Calculated properties

Within MACE-MPA-0 (machine-learned potential), Sc2GaAlN4 (C2/m) is found to have a bulk modulus K of 213 GPa.
The (110) facet of Mg3Au2In (Pmc2_1) (11.9 Å thick) was studied in r2SCAN (remark: doubtful), where its near-Fermi-level density of states (DOS, window half-width ≈ 0.2 eV) equals 0.333 states/eV per atom.
Within r2SCAN, the (110) surface of CrCu8 (I4/mmm) (10.8 Å film) is found to have an E_vac − EF of 4.46 eV.
A neutral Cd-on-Ga antisite in CdGa2SiO6 (P-3m1) (vs. pure elements, 40 atoms/cell) was studied in r2SCAN-L (remark: doubtful: it includes the strain energy of another functional's geometry), where its energy of formation equals 3.89 eV.
Within mBEEF, an Y-for-vanadium substitution in tetragonal scheelite BiVO4 (dopant: Y, 12.5%) is found to have a calculated max. energy gap near EF of 1.507 eV and a calculated E_LUMO − E_HOMO of 1.507 eV.
Within MGGAC, ScFe4As2 (P42/mnm) is found to have a near-Fermi-level density of states (DOS, window half-width ≈ 0.4 eV) of 0.606 states/eV per atom, a spin polarization P close to the Fermi level of -37.45 % and a maximum local spin moment of 2.540 μB.
La12PdAuIn4 (P-62m) was studied in MACE-MPA-0 (machine-learned potential) (remark: doubtful: the cell and its end members may not have kept one structure), where its energy of mixing ΔE_mix (reference states: La6PdIn2 and La6AuIn2, both in space group P-62m) equals 0.743 meV atom⁻¹.
HfZr3S6Se2 (P2/m) was studied in HISS+SOC, where its calculated max. energy gap near EF equals 1.466 eV and its calculated E_LUMO − E_HOMO equals 1.466 eV.
The (11-20) facet of Ag4CuIn (P3m1) (8.8 Å thick) was studied in PBEsol (remark: doubtful), where its near-Fermi-level density of states (DOS, window half-width ≈ 0.2 eV) equals 0.403 states/eV per atom.
Within HSE06, HfZr2TiS2O6 (C2) is found to have an atomic volume of 16.6 Å³ per atom.
MgCd3Te2Se2 (Cmm2) was studied in LDA, where its average electron effective mass equals 0.08 m_e.
Within MACE-MPA-0+D3(BJ) (machine-learned potential), a Cu-for-Ag substitution in Ag2HgSnSe2Te2 (C2) (1/8 substitution) is found to have an energy of substitution of -0.06 eV.
Cd4Hg2SSe5 (R3) was studied in r2SCAN, where its cell parameter a equals 7.481 Å and its c-axis length equals 21.15 Å.
Within r2SCAN, a neutral V-on-Ge antisite in V6Ge2P (P31m) (27-atom cell, from the pure elements) is found to have an energy of formation of 1.09 eV.
A Zn-for-In substitution (4-fold site) in In2CuAu3Sn3 (P3m1) (1/8 substitution) was studied in HLE17, where its near-Fermi-level density of states (DOS, window half-width ≈ 0.4 eV) equals 0.366 states/eV per atom.
Within PBEsol, a neutral As-on-S antisite (next to 1 S) in a sheet of AsS2 (30-atom cell, S-rich) is found to have an energy of formation of 1.21 eV.
Within PBEsol, MgTlO6I (P312) is found to have a bulk modulus K of 121 GPa.
A (010) film of MgCd4Se5 (~9 Å thick ({110} of the parent cubic lattice), outermost Se replaced by Te) was studied in PBEsol, where its calculated band gap equals 1.40 eV.
HfTiGe (I4/mmm) was studied in r2SCAN, where its cell parameter a equals 3.781 Å, its c-axis length equals 14.79 Å, its density ρ equals 9.391 g cm⁻³, its mean nearest-neighbor separation equals 2.717 Å and its smallest interatomic separation equals 2.674 Å.
Within PET-OMat-S (machine-learned potential), Au3In4Sn2 (I-4m2) is found to have a minimum optical phonon frequency ω_min at the Γ point (imaginary modes negative) of 34.68 cm^-1.
Within HSE06, the (110) facet of Y2ZnIn (P4/mmm) (5.1 Å thick) (remark: doubtful) is found to have a near-Fermi-level density of states (DOS, window half-width ≈ 0.2 eV) of 0.899 states/eV per atom.
Within r2SCAN+rVV10, the (110) surface of Sc2MoMn (P4mm) (4.3 Å film) is found to have a near-Fermi-level density of states (DOS, window half-width ≈ 0.2 eV) of 1.422 states/eV per atom.
Within vdW-DF2, a Sc-for-Sr substitution in SrCaZn2Sn2 (P3m1) (1/4 substitution) (remark: doubtful: it includes the strain energy of another functional's geometry) is found to have an energy of substitution of 1.33 eV.
Within vdW-DF2, the (11-20) surface of Hf2GaC (R-3m) (9.8 Å film) (remark: doubtful: it includes the strain energy of another functional's geometry) is found to have a γ_surf of 2.01 J/m2.